First-principles data

HSE06 run on RbSr2RuO5 (Immm) finished: theoretical band-gap energy = 2.70 eV
HSE06 run on C14H24Cl12MnN8Nb6 (#225) finished: theoretical band-gap energy = 1.61 eV
r2SCAN+rVV10 run on Tl2Cr3Te6 (C2/m) finished: theoretical band-gap energy = 0.00 eV
r2SCAN run on Zr2FePtBi2 intermetallic (#122) finished: theoretical band-gap energy = 0.92 eV
HSE06 run on barium cerium uranium sulfide Ba2CeUS6 (#14) finished: theoretical band-gap energy = 2.27 eV
HSE06 run on potassium copper uranium sulfide KCuUS4 (#2) finished: theoretical band-gap energy = 1.46 eV
HSE06 run on C3 Lu4 S3 Sc2 (#15) finished: theoretical band-gap energy = 0.48 eV
r2SCAN+U run on FeHf(SO4)3 (Cc) finished: theoretical band-gap energy = 3.20 eV
HSE06 run on CoRhTe6 (R-3) finished: theoretical band-gap energy = 0.00 eV
GW (G0W0 from r2SCAN) run on scandium indium selenide ScInSe3 (#36) finished: theoretical band-gap energy = 1.71 eV
HSE06 run on Pb9(ClO4)2F16 (R-3) finished: theoretical band-gap energy = 6.11 eV
HSE06 run on yttrium titanium vanadium oxide Y2TiVO6 (#14) finished: theoretical band-gap energy = 1.72 eV